Simulation summary

Si: the Si(001) surface with 1 Ga and 3 H added, structure 0bf6cd / r2SCAN / energy relative to the starting structure -0.74 eV